1. Sr23SnNb4O32 (Cm, No. 8), no spin: DFT (r2SCAN) E_form -2.94 eV atom⁻¹